Calculated properties

- boron nitride (BN) in F-43m, B replacing N at a full screw dislocation, 1/2⟨110⟩ Burgers vector, ⟨110⟩ line direction, most stable core configuration found, defect spacing 10.2 Å along the line: DFT (r2SCAN) (remark: this method missed its lab check in Si) segregation energy to the dislocation with E_F at VBM + 1.66 eV, sign chosen so that positive means attraction 3.28 eV, segregation energy to the dislocation with E_F at VBM + 3.68 eV, sign chosen so that positive means attraction 1.81 eV
- HI* → H* + I* on Si-terminated Mo5Si3(110): harmonic transition-state theory on r²SCAN+rVV10//rev-vdW-DF2 (remark: the same calculation in rev-vdW-DF2 missed its lab check on barriers) log10(k_1/s⁻¹), forward step, T = 200 °C 12.1, log10(k_1/s⁻¹), forward step, T = 300 °C 12.2, log10(k_1/s⁻¹), forward step, T = 400 °C 12.3, common logarithm of the rate constant of the back reaction in s⁻¹ per site, at 300 °C and unit coverages -5.6, log10 of the reaction probability per incident gas molecule at 300 °C 0.0
- Cu in place of an interfacial Al atom in the RuAl(110)/Ti(0001) coincidence cell, 1.26 nm² of interface per solute atom, supercell with 10:18 surface cells, rotation angle 5.3°, in-plane strains in Ti of -2.2% and -4.2%: RPBE (remark: the same calculation in r2SCAN missed its lab check; an idealized interface, with no sites tried inside the Ti; a lower structure may exist; a lower, rearranged form isn't counted; the conductor would break within itself first) Rice-Wang change in cleavage work per impurity atom (negative when embrittling), impurity left on the Ti side of the cleaved interface 1.39 eV
- zincblende gallium phosphide, Mg–O complex (Mg_Ga–O_P), global-minimum configuration found for each charge state: hybrid DFT (HSE06) (remark: not checked against measurements) Ω_rel for q = -2 with E_F at the valence-band maximum -8.9 Å^3, relaxation volume (charge state -2, electron reservoir at the CBM) -2.6 Å^3, minimum dE_f/dε over defect orientations for biaxial tensile strain in the (001) plane, q = -2, E_F at the VBM 14 meV/%, (dE_f/dε_∥)_max over orientations, (001) biaxial strain, tension positive, q = -2, E_F = E_VBM 139 meV/%, minimum ∂E_form/∂ε over orientations, uniaxial tension along [110] with lateral relaxation, charge state -2, Fermi level at E_v -43 meV/%, max. dE_f/dε over orientations (uniaxial stress ∥ [110], tensile ε > 0, q = -2, E_F = E_VBM) 87 meV/%